FeIr2Rh (space group I-4m2) was studied in PET-OMat-S (machine-learned potential), where its C44 equals 233.1 GPa, its Hill-averaged Poisson ratio equals 0.168, its longitudinal acoustic velocity (polycrystalline average) equals 5.168 km s⁻¹, its polycrystalline transverse sound velocity equals 3.264 km s⁻¹ and its Debye temperature (elastic) equals 450.3 K.